crystal & space group & method & energy of hydrogen adsorption with the revised Perdew–Burke–Ernzerhof (RPBE) functional [eV] \\
\hline
MgPdBi(110) surface & No. 216 & RPBE & 0.00 \\